Simulation summary

Y2ScTi3Pt3 [Amm2]
functional: rev-vdW-DF2
remark: doubtful: it includes the strain energy of another functional's geometry
mixing enthalpy with respect to P-62m ScTiPt and P-62m YTiPt: 2.574 meV/atom